Calculated properties

TcP3 (Pnma), (010) surface, 7.7 Å film; PBEsol; theoretical band gap 0.00 eV
BaLa<sub>2</sub>Zn<sub>3</sub> (P4/mmm), neutral antisite Zn on the La sublattice (Zn<sub>La</sub>), periodic cell with 24 atoms; HSE06; density of states within about 0.4 eV of the Fermi level 0.729 states/eV per atom
chalcopyrite AgInSe2 (I-42d), Ti substituting for In, 1 in 8; WC; net spin moment of the cell 0.923 μB; largest spin moment on one atom 0.821 μB
HfZrMo2O10 (P-1); CHGNet 0.3.0+D3(BJ) (machine-learned potential); bulk modulus 40 GPa
CaNi4Al8 (C2/m), neutral Ca-on-Ni antisite, 26-atom cell; PBEsol; density of states within about 0.4 eV of the Fermi level 0.342 states/eV per atom
V<sub>4</sub>Rh (C2/m); optB88-vdW; theoretical band gap 0.00 eV
Ba2AuN (R3m); PBEsol; formation energy -0.56 eV/atom
Ga<sub>6</sub>PAs<sub>5</sub> (Cm); HSE06@PBE; theoretical band gap 1.45 eV
Mn<sub>3</sub>TeO<sub>8</sub> (P2), neutral Mn monovacancy (V<sub>Mn</sub>) (site 3 of 3), periodic cell with 24 atoms; HSEsol; net spin moment of the cell 15 μB; largest spin moment on one atom 2.859 μB
Pt<sub>5</sub>Se<sub>8</sub>Te<sub>2</sub> (P3m1); rVV10; density of states within about 0.4 eV of the Fermi level 0.360 states/eV per atom
AlGa<sub>5</sub>N<sub>5</sub>P (P1); PBEsol; onset of strong absorption (10 per μm) 3.352 eV; reflectance at 589 nm 22.37 %; refractive index at 589 nm 2.786; extinction coefficient at 589 nm 0.151; refractive index at 193 nm 2.626; extinction coefficient at 193 nm 1.820
Ba<sub>2</sub>PN<sub>3</sub> (Cmcm), (110) slab, d<sub>slab</sub> = 5.5 Å; PBEsol; surface energy 0.84 J/m2
CoCuInBi (Pmc2<sub>1</sub>), (010) slab, d<sub>slab</sub> = 11.0 Å; HISS; work function 4.46 eV
Ti3CN2 (Cmcm); N12; density of states within about 0.4 eV of the Fermi level 0.374 states/eV per atom
yttrium nickelate (Pnma), (001) slab, d<sub>slab</sub> = 5.1 Å; HSE06; net magnetic moment 0.20 μB/atom
Ag<sub>2</sub>HgGeTe<sub>4</sub> (I-42m); PET-OMAD-S+D3(BJ) (machine-learned potential); lowest optical phonon at the zone centre (negative if imaginary) 18.31 cm⁻¹